DFT results

zinc blende GaAs in F-43m, No. 216, Ta in an interstitial position, charge +2, spin 3/2, about Td symmetry, nucleus: As with 4 Ga at 2.37 to 2.47 Å, 5.05 Å from the atom with the most spin, mean of 4 alike by DD-PBE0 on HSE06 geometries => arsenic-75 quadrupolar coupling constant C_Q 59.1 MHz, Voronoi atomic spin population ρ 0.005 electrons